Computed values

Q: What does rVV10 give for V₂Pt₂S₃Se₅ in P1, No. 1 (remark: doubtful: the moment doesn't fit the electron count, so bands are partly filled on this k-mesh)?
A: The electronic density of states near the Fermi level (within about 0.4 eV) is 0.447 states/eV per atom, the degree of spin polarisation around EF is 53.59 % and the max. atomic spin moment ms is 0.996 μ_B.

Q: What does r²SCAN give for a tin dopant on a silver site (Sn_{Ag}) in L1₂-ordered Pt₃Ag (1 in 8)?
A: The electronic density of states near the Fermi level (within about 0.4 eV) is 0.796 states/eV per atom.

Task: estimate the HSE06 result for a neutral gallium-on-nitrogen antisite (Ga_{N}) (1-fold site) in Ga₅N₂P₂Sb in Cm, No. 8 (30-atom cell) (remark: doubtful: a label or description may not fit the structure that was computed).
Answer: electronic density of states near the Fermi level (within about 0.4 eV) 0.114 states/eV per atom

Q: What does HSEsol give for a neutral Ta interstitial in TaNb5C3 in R3 (36-atom cell) (remark: doubtful: the average over energy may be far from the value at the Fermi level itself, and can even change the other way)?
A: The electronic density of states near the Fermi level (within about 0.4 eV) is 0.304 states/eV per atom.

Task: estimate the r²SCAN result for a cadmium dopant on a silver site (Cd_{Ag}) in ScPd₂Ag in P4/mmm, No. 123 (1 in 8).
Answer: electronic density of states near the Fermi level (within about 0.4 eV) 0.587 states/eV per atom

Task: estimate the SCAN+rVV10 result for Hf₅C₄N in C2/m, No. 12.
Answer: electronic density of states near the Fermi level (within about 0.4 eV) 0.142 states/eV per atom

Q: What does BEEF-vdW give for a neutral gallium-site vacancy (V_{Ga}) (10-fold site) in Mg₃Ag₂Ga₄Al₂ in P3̄m1, No. 164 (44-atom cell)?
A: The electronic density of states near the Fermi level (within about 0.4 eV) is 0.272 states/eV per atom.

Task: estimate the TASK result for a neutral Te interstitial in Y6RhTe2 in P31m (27-atom cell).
Answer: electronic density of states near the Fermi level (within about 0.4 eV) 0.639 states/eV per atom

Task: estimate the r²SCAN result for a hafnium dopant on a tungsten site (Hf_{W}) (site 2 of 7) in W₁₃Cr₃ in Amm2, No. 38 (1 in 26).
Answer: electronic density of states near the Fermi level (within about 0.4 eV) 0.467 states/eV per atom

Task: estimate the SCAN+rVV10 result for a neutral In vacancy (6-fold site) in a sheet of In3Se4 (28-atom cell).
Answer: electronic density of states near the Fermi level (within about 0.4 eV) 0.077 states/eV per atom

Task: estimate the PBEsol result for an indium dopant on a germanium site (In_{Ge}) in Ti₄GeN₂ in Cmcm, No. 63 (1 in 6).
Answer: electronic density of states near the Fermi level (within about 0.4 eV) 0.490 states/eV per atom

Task: estimate the r²SCAN result for TiBi₄ in C2/c, No. 15.
Answer: electronic density of states near the Fermi level (within about 0.4 eV) 0.727 states/eV per atom

Q: What does r²SCAN+SOC give for a potassium dopant on a lanthanum site (K_{La}) in La₃TiBi₅ in P6₃/mcm, No. 193 (1 in 12) (remark: doubtful)?
A: The electronic density of states near the Fermi level (within about 0.4 eV) is 0.368 states/eV per atom.

Q: What does PBEsol give for a zinc dopant on a copper site (Zn_{Cu}) in L10 AuCu (1 in 16)?
A: The electronic density of states near the Fermi level (within about 0.4 eV) is 0.291 states/eV per atom.

Task: estimate the AM05 result for a neutral aluminum-site vacancy (V_{Al}) (9-fold site) in FeAl₃Si₂ in I4cm, No. 108 (24-atom cell).
Answer: electronic density of states near the Fermi level (within about 0.4 eV) 0.358 states/eV per atom

Q: What does PBEsol give for a neutral Si vacancy (site 4 of 5) in SnSi5C2Ge4 in P1 (24-atom cell) (remark: doubtful: it relaxed to a cell whose proportions differ from the given one's by over 8%)?
A: The electronic density of states near the Fermi level (within about 0.4 eV) is 0.236 states/eV per atom.